Simulation summary

| Formula | System | Functional | Remark | Mixing enthalpy ΔH_mix with respect to CrCl3 and CrI3 in the same 2D structure [meV per atom] |
|---|---|---|---|---|
| Cr2ICl5 | sheet | DFT-r2SCAN | doubtful: it includes the strain energy of another functional's geometry | 13.13 |